Calculated properties

bare cobalt(0001), tricarbonyl(trimethylenemethane)ruthenium adsorbed on a full inhibitor layer of acetylacetone (enol) (bound by Hacac → C5H7O2* + ½ H2; 2.7 per nm²), less one molecule per cell,, surface cell area 1.47 nm²; r2SCAN+rVV10 (remark: the inhibitors move aside, over an unknown barrier); d$_{min}$(C_molecule–Co_surface) 1.95 Å; z(Ru, precursor) − z(top heavy atom, undisturbed layer) -0.9 Å; net Bader charge of the adsorbed molecule -1.70 e